Computed values

formula & symmetry & case & method & remark & result & measured \\
\hline
hexagonal Nb$_2$VCN$_2$ & P$\bar{6}$m2 & keeping the TaNb$_2$CN$_2$ lattice & WC & - & density of states within about 0.2 eV of the Fermi level 0.476 states/eV per atom & - \\
monoclinic Zr$_2$Hf$_3$C$_2$N$_3$ & Cm & - & LAK & - & density of states within about 0.2 eV of the Fermi level 0.218 states/eV per atom & - \\
cubic HgGa & P2$_1$3 & ε = +2% along [001], all other strain components zero & DFT-LDA & - & density of states within about 0.2 eV of the Fermi level 0.452 states/eV per atom & - \\
IrNiGeSi & Pmc21 & - & r²SCAN & - & density of states within about 0.2 eV of the Fermi level 0.312 states/eV per atom & - \\
monoclinic TaTiGeSi$_3$ & C2 & - & revTPSS & - & density of states within about 0.2 eV of the Fermi level 0.273 states/eV per atom & - \\
GaMo$_2$C MAX phase & - & - & LDA (VWN) & - & density of states within about 0.2 eV of the Fermi level 0.578 states/eV per atom & - \\
orthorhombic SnGaAg$_2$Cu$_4$ & Amm2 & (010) plane strained biaxially by -1% & r²SCAN & - & density of states within about 0.2 eV of the Fermi level 0.253 states/eV per atom; energy relative to the unstrained cell 0.748 meV/atom; mean in-plane stress, positive in tension -0.625 GPa & - \\
Ge2SbGaTe5 & P3m1 & +2.4% biaxial strain in the (0001) plane & r²SCAN & doubtful & density of states within about 0.2 eV of the Fermi level 0.162 states/eV per atom & - \\
Ti4Co5Ni & P4/mmm & - & GGA-PBEsol & - & density of states within about 0.2 eV of the Fermi level 1.141 states/eV per atom; spin polarisation near the Fermi level -15.00 %; largest spin moment on one atom 0.407 μB & - \\
TaVSe5 & I4mm & at 2 GPa & GGA-PBEsol & - & density of states within about 0.2 eV of the Fermi level 0.631 states/eV per atom & - \\
orthorhombic Sn$_4$Au & Ccce & keeping the PdSn$_4$ lattice & GGA-PBEsol & - & density of states within about 0.2 eV of the Fermi level 0.420 states/eV per atom & - \\
cubic InRhLi$_2$ & F$\bar{4}$3m & - & rev-vdW-DF2 & - & density of states within about 0.2 eV of the Fermi level 0.368 states/eV per atom; mean Fermi velocity 7.393 10⁵ m/s & - \\
hexagonal ReMoSe$_4$ & P$\bar{6}$m2 & - & r²SCAN+rVV10 & - & density of states within about 0.2 eV of the Fermi level 0.602 states/eV per atom & - \\
trigonal CuAg & P3m1 & - & AM05 & - & density of states within about 0.2 eV of the Fermi level 0.291 states/eV per atom; mean Fermi velocity 11.17 10⁵ m/s & - \\
Sb2IrCoO6 & P4mm & - & rev-vdW-DF2 & - & density of states within about 0.2 eV of the Fermi level 0.503 states/eV per atom; spin polarisation near the Fermi level -21.76 %; largest spin moment on one atom 0.966 μB & - \\
tetragonal FeMnW$_4$B$_4$ & P4/m & - & DFT-LDA & - & density of states within about 0.2 eV of the Fermi level 0.556 states/eV per atom; spin polarisation near the Fermi level -8.19 %; largest spin moment on one atom 1.440 μB & - \\
rhombohedral ZnSnO$_2$ & R$\bar{3}$m & at 12 GPa & r²SCAN & - & density of states within about 0.2 eV of the Fermi level 0.122 states/eV per atom & - \\
ZrVN2 & R-3m & - & GGA-PBEsol & - & density of states within about 0.2 eV of the Fermi level 0.481 states/eV per atom; mean Fermi velocity 4.531 10⁵ m/s & - \\
hexagonal CrHfN$_2$ & P$\bar{6}$m2 & - & GGA-PBE & doubtful & density of states within about 0.2 eV of the Fermi level 0.423 states/eV per atom & - \\
tetragonal VTiHf$_2$N$_4$ & P4mm & -2.4% uniaxial strain parallel to [100] & r²SCAN & - & density of states within about 0.2 eV of the Fermi level 0.485 states/eV per atom; energy relative to the unstrained cell 8.969 meV/atom; uniaxial stress, positive in tension -10.98 GPa & - \\
L10 CoFe & P4/mmm & at 7.5 GPa & GGA-PBE & - & density of states within about 0.2 eV of the Fermi level 0.735 states/eV per atom; spin polarisation near the Fermi level -64.05 %; largest spin moment on one atom 2.706 μB; enthalpy relative to the CsCl type structure 0.190 meV/atom & CoFe (CuZn type, Pm-3m) at ambient pressure: ordered moment = 3 μB (for Fe, ordered state) \\
Al2Cu & P-3m1 & -2% biaxial strain in the (0001) plane & DFT-LDA & - & density of states within about 0.2 eV of the Fermi level 0.210 states/eV per atom; mean Fermi velocity 11.11 10⁵ m/s; energy relative to the unstrained cell 7.530 meV/atom; mean in-plane stress, positive in tension -4.169 GPa & - \\
tetragonal Co$_2$LaGeSi & I4mm & (110) biaxial strain, ε$_∥$ = -2.25%, ε$_⊥$ = 0 & GGA-PBE & - & density of states within about 0.2 eV of the Fermi level 0.809 states/eV per atom; energy relative to the unstrained cell 15.35 meV/atom; mean in-plane stress, positive in tension -6.889 GPa & - \\
Pt3PdGeSi3 & Pm & - & GGA-PBE & - & density of states within about 0.2 eV of the Fermi level 0.237 states/eV per atom & - \\
hexagonal Sn$_2$Mn$_3$Sc$_3$ & P$\bar{6}$m2 & - & revTPSS & - & density of states within about 0.2 eV of the Fermi level 0.796 states/eV per atom; spin polarisation near the Fermi level -40.16 %; largest spin moment on one atom 3.378 μB & - \\
Pt2GaSb & Pmn21 & +2.4% biaxial strain in the (001) plane & GGA-PBEsol & - & density of states within about 0.2 eV of the Fermi level 0.274 states/eV per atom; energy relative to the unstrained cell 11.09 meV/atom; mean in-plane stress, positive in tension 4.051 GPa & - \\
tetragonal ordered Sn$_{0.25}$Si$_{0.25}$Ge$_{0.5}$ & P$\bar{4}$m2 & (100) plane strained biaxially by +0.75% & GGA-PBE & - & density of states within about 0.2 eV of the Fermi level 0.031 states/eV per atom; energy relative to the unstrained cell 1.030 meV/atom; mean in-plane stress, positive in tension 0.918 GPa & - \\
trigonal In$_3$Au$_2$Cu & P3m1 & - & PW91 & doubtful & density of states within about 0.2 eV of the Fermi level 0.367 states/eV per atom & - \\
NbSe$_2$ & - & 2D form & WC & - & density of states within about 0.2 eV of the Fermi level 0.910 states/eV per atom & - \\
MnCoNi6 & R-3m & - & GGA-PBEsol & - & density of states within about 0.2 eV of the Fermi level 1.348 states/eV per atom; largest spin moment on one atom 3.118 μB & - \\
trigonal PtCr$_2$Se$_2$Te$_4$ & P3m1 & - & rev-vdW-DF2 & - & density of states within about 0.2 eV of the Fermi level 0.428 states/eV per atom; spin polarisation near the Fermi level 41.30 %; largest spin moment on one atom 2.809 μB & - \\
tetragonal AlAgCo & I4mm & -0.8% uniaxial strain parallel to [001] & rev-vdW-DF2 & doubtful & density of states within about 0.2 eV of the Fermi level 0.465 states/eV per atom & - \\